{"formula": "Ba4UTi3O12", "sg": "I4/mmm", "xc": "r2SCAN+U", "net magnetization [μ_B/atom]": 0.00}
{"formula": "SnCrLi2F6", "sg": "P1", "xc": "r2SCAN+U", "net magnetization [μ_B/atom]": 0.00}